First-principles data

With r2SCAN, we obtain for hexagonal Mg₃NiAl₃Si₂ (P6̄2m) a formation energy from the elements of -0.23 eV per atom.
With r2SCAN, we obtain for hexagonal Ti₃Co₂Ga₃ (P6̄2m) a formation energy from the elements of -0.48 eV per atom.
With r²SCAN+U, we obtain for rhombohedral RbBe₂UCl₈ (R3̄) a formation energy from the elements of -1.94 eV per atom.
Calculations on tetragonal K₂Sc₂Sb₂S (I4/mmm) with r²SCAN+rVV10 yield a formation energy from the elements of -1.24 eV per atom.
With r2SCAN, we obtain for hexagonal NbRhGa (P6̄2m) a formation energy from the elements of -0.60 eV per atom.
Calculations on monoclinic Na₄BeH₆ (Cc) with r2SCAN yield a formation energy from the elements of -0.26 eV per atom.
Calculations on monoclinic Rb₂Li₂PaSe₄ (C2/m) with r²SCAN+rVV10 yield a formation energy from the elements of -1.59 eV per atom.
Calculations on monoclinic Tl₂NdSmSe₄ (P2/m) with r²SCAN+rVV10 yield a formation energy from the elements of -1.59 eV per atom.
With r2SCAN, we obtain for trigonal Ra₃ZnGe₂O₈ (P3̄m1) a formation energy from the elements of -2.37 eV per atom.
Calculations on triclinic Ca₃LaMn₂Ir₂O₁₂ (P1) with r²SCAN+U yield a formation energy from the elements of -2.35 eV per atom.
Calculations on CaNiAsN (P4/nmm) with r2SCAN yield a formation energy from the elements of -0.76 eV per atom.
Calculations on monoclinic La₆BiAs₂Se₃ (C2/m) with r²SCAN+rVV10 yield a formation energy from the elements of -1.98 eV per atom.